According to rev-vdW-DF2, the band of the Ga-H stretch of GaH bonded to three N (2 modes per cell) at the reacting site before the step H* + H* → H2(g) (at two neighbouring top atoms (Ga-H and Ga-H); with H on three top atoms in four) on H-covered Al0.25Ga0.75N(0001) (1.0 nm² cell) has a harmonic freq. (intensity-weighted avg.) of 1948 cm⁻¹. According to r2SCAN meta-GGA, He trapped at a vacancy of Ni in Ni2Al3 in P-3m1 (He next to 8 Al and 5 Ni, including the vacancy's formation, He taken from He gas, removed Ni referred to the pure element) (remark: not checked against measurements; a site further from the vacancy may bind it more) has a heat of solution without zero-point correction of 3.85 eV and a ZPE-corrected solution energy of 3.94 eV. According to HSE06-D3(BJ)//r²SCAN+rVV10, the etch step Br2(g) → Br (on a further Ge) + Br (on the site's own Ge), with the surface's Ge-Ge and Ge-Ge (the named bond) parted (the first reaction of Br2 near the Ge-Ge back bond of (*Ge)2GeBr2; once the site has reacted with 1 HBr) on Ge(111) with one H on each top Ge atom (1.25 nm² cell) (remark: r2SCAN+rVV10 missed its lab check on barriers; a lower path may exist; another bond may react more easily) has an Ea from the adsorbed state of 0.91 eV, a transition-state energy vs. reactants at infinite separation of 0.40 eV and an activation barrier in the reverse direction of 0.45 eV. At the r²SCAN+rVV10 level, rutile TiO₂ with 3 Ti replaced by Sb and 1 by Li in a supercell of 16 formula units (lowest arrangement found, stress-free, space group C2) (remark: not checked against measurements; the rutile cell can't hold a distortion that may lower it) shows a maximum O displacement from the ideal position of 0.11 Å.